First-principles data

Crystal & Case & Functional & Remark & O K-edge absorption onset at a cross section of 0.25 Mb [eV] & Center of mass of the O K-edge XAS spectrum between 528 and 548 eV [eV] & X-ray absorption peak energy E$_{p}$ (O K edge, 1st of 2 peaks) [eV] & Photon energy of O K-edge absorption peak 2 of 2 [eV] \\
\hline
am-InGaZnO$_{4}$ & O atom (neighbours Ga at 1.88 Å (which has 4 O), Ga at 1.97 Å (5 O), Zn at 2.05 Å (4 O), Zn at 2.07 Å (4 O)), defect-free, quenched sample 4, 1 eV broadening, energy scale calibrated to ZnO's measured peak & r2SCAN with a full core hole & such values missed their lab check; a learned potential made the glass & 532.82 & 538.89 & 535.1 & 541.3 \\